[r²SCAN and r²SCAN+rVV10] Ba3CaSe4 in Cmmm, #65: low-frequency dielectric constant = 13.1
[r²SCAN] AlTa3(PO4)6 in R3: low-frequency dielectric constant = 9.1
[r²SCAN and r²SCAN+rVV10] TaS3 in P21/m: low-frequency dielectric constant = 21.4
[r²SCAN] SrHf(PO4)2 in C2/c, #15: low-frequency dielectric constant = 9.1
[r²SCAN] Zr3Ni4Bi2Sb2 in I-42m: low-frequency dielectric constant = 23.3
[r²SCAN] Hf7ZrO16 in P-1, #2: low-frequency dielectric constant = 18.0
[r²SCAN and HSE06] cobalt hydrogencyanamide in Pnnm, #58: low-frequency dielectric constant = 5.6
[r²SCAN and r²SCAN+rVV10] zirconium tetrachloride in P2/c, #13: low-frequency dielectric constant = 5.9
[r²SCAN] Hf2TiPt4Sb4 in I-42m: low-frequency dielectric constant = 19.3
[r²SCAN] β-molybdenum trioxide in P2_1/c, #14: low-frequency dielectric constant = 49.3; vs measured: MoO3 (Pnma): static permittivity 17 (at 1 kHz)
[r²SCAN+U and HSE06] CsMoP2O7 in P21/c: low-frequency dielectric constant = 6.0
[r²SCAN and r²SCAN+rVV10] TiO(IO3)2 in Cmc2_1, #36: low-frequency dielectric constant = 15.9
[r²SCAN and r²SCAN+rVV10] HfSnS3 in Pnma, #62: low-frequency dielectric constant = 20.6
[r²SCAN] calcium scandate in Pnma, #62: low-frequency dielectric constant = 20.1
[r²SCAN and PBEsol+U] Sr2Cu2CoO2S2 in I4/mmm, #139: low-frequency dielectric constant = 17.4
[r²SCAN and r²SCAN+rVV10] C2H9Ag2N2S3Sb in Pc: low-frequency dielectric constant = 7.8